First-principles data

PBEsol gives Cd6Hg2PS7 in Amm2 (near pair) (remark: doubtful) a total spin magnetic moment of the cell of 0.000 μB and a defect–defect interaction energy (negative if attractive) of -0.209 eV.

DD-RSH-CAM predicts that Se replacing At (Se(At)) in AtCaHO in C2/m (1 in every 8 substituted) (remark: doubtful) has a total spin magnetic moment of the cell of 0.000 μB and a largest atomic spin magnetic moment of 0.254 μB.

HISS gives Cl replacing C (Cl(C)) (site 5 of 6) in C6Cr3NbTa2 in P3m1 (1 in every 24 substituted) a total spin magnetic moment of the cell of 25.19 μB and a largest atomic spin magnetic moment of 2.357 μB.

r2SCAN+rVV10 gives Br replacing O (Br(O)) in CN2OSn2 in Pccn (1 in every 8 substituted) a total spin magnetic moment of the cell of 1 μB and a largest atomic spin magnetic moment of 0.069 μB.